Computed values

[DFT-r2SCAN] FeNi9Sn2 (space group P4/mmm): Fe-3d N(EF) per eV per Fe atom = 0.11, Ni-3d N(EF) per eV per Ni atom = 0.48, Sn-5s N(EF) per eV per Sn atom = 0.033, Sn-5p N(EF) per eV per Sn atom = 0.15
[DFT-r2SCAN] Al2AuCu8 (space group C2/m): Cu-3d N(EF) per eV per Cu atom = 0.096, Au-5d N(EF) per eV per Au atom = 0.099, Al-3p N(EF) per eV per Al atom = 0.40
[DFT-r2SCAN] In3N3Sc2Zr4 (space group C2/c): Sc-3d N(EF) per eV per Sc atom = 0.33, Zr-4d N(EF) per eV per Zr atom = 0.41, In-5s N(EF) per eV per In atom = 0.024, In-5p N(EF) per eV per In atom = 0.13, N-2p N(EF) per eV per N atom = 0.029
[DFT-r2SCAN] Ca2PdRuSn4 (space group Amm2): Ca-3d N(EF) per eV per Ca atom = 0.26, Ru-4d N(EF) per eV per Ru atom = 0.82, Pd-4d N(EF) per eV per Pd atom = 0.15, Sn-5s N(EF) per eV per Sn atom = 0.053, Sn-5p N(EF) per eV per Sn atom = 0.30
[DFT-r2SCAN] Li2BaCd2Ge2 (space group R-3m): Ba-5d N(EF) per eV per Ba atom = 0.53, Cd-4d N(EF) per eV per Cd atom = 0.009, Ge-4s N(EF) per eV per Ge atom = 0.008, Ge-4p N(EF) per eV per Ge atom = 0.30
[DFT-r2SCAN] Ba2La3Sn4 (space group P21/c): Ba-5d N(EF) per eV per Ba atom = 0.19, La-5d N(EF) per eV per La atom = 0.42, La-4f N(EF) per eV per La atom = 0.031, Sn-5s N(EF) per eV per Sn atom = 0.007, Sn-5p N(EF) per eV per Sn atom = 0.10
[DFT-r2SCAN] Rh2PdPt (space group P4mm): Rh-4d N(EF) per eV per Rh atom = 1.75, Pd-4d N(EF) per eV per Pd atom = 1.36, Pt-5d N(EF) per eV per Pt atom = 0.91
[r²SCAN+rVV10] MnNiSe3Sn (space group P21/m): Ni-3d N(EF) per eV per Ni atom = 0.89, Mn-3d N(EF) per eV per Mn atom = 0.11, Sn-5s N(EF) per eV per Sn atom = 0.11, Sn-5p N(EF) per eV per Sn atom = 0.061, Se-4p N(EF) per eV per Se atom = 0.28
[DFT-r2SCAN] Cu2NiZn (space group C2/m): Ni-3d N(EF) per eV per Ni atom = 0.55, Cu-3d N(EF) per eV per Cu atom = 0.095, Zn-3d N(EF) per eV per Zn atom = 0.010
[DFT-r2SCAN] AlLa6Zn3 (space group P21/m): La-5d N(EF) per eV per La atom = 0.98, La-4f N(EF) per eV per La atom = 0.12, Zn-3d N(EF) per eV per Zn atom = 0.013, Al-3p N(EF) per eV per Al atom = 0.40
[DFT-r2SCAN] LaYCo (space group P21/m): La-5d N(EF) per eV per La atom = 1.07, La-4f N(EF) per eV per La atom = 0.12, Y-4d N(EF) per eV per Y atom = 0.93, Co-3d N(EF) per eV per Co atom = 0.59
[DFT-r2SCAN] As2BiCaO8 (space group I-4): Ca-3d N(EF) per eV per Ca atom = 0.023, Bi-6s N(EF) per eV per Bi atom = 0.93, Bi-6p N(EF) per eV per Bi atom = 0.012, As-4s N(EF) per eV per As atom = 0.008, As-4p N(EF) per eV per As atom = 0.035, O-2p N(EF) per eV per O atom = 0.52
[DFT-r2SCAN] AlCo2W (space group P4/mmm): Co-3d N(EF) per eV per Co atom = 0.28, W-5d N(EF) per eV per W atom = 0.44, Al-3p N(EF) per eV per Al atom = 0.072
[DFT-r2SCAN] Ca2P3Pt4 (space group I-4m2): Ca-3d N(EF) per eV per Ca atom = 0.21, Pt-5d N(EF) per eV per Pt atom = 0.72, P-3p N(EF) per eV per P atom = 0.46
[DFT-r2SCAN] ZrTi5Nb2 (space group Fmm2): Zr-4d N(EF) per eV per Zr atom = 0.69, Ti-3d N(EF) per eV per Ti atom = 0.86, Nb-4d N(EF) per eV per Nb atom = 0.75
[r²SCAN+rVV10] CrTeSe (space group C2/m): Cr-3d N(EF) per eV per Cr atom = 0.43, Te-5s N(EF) per eV per Te atom = 0.014, Te-5p N(EF) per eV per Te atom = 0.51, Se-4p N(EF) per eV per Se atom = 0.46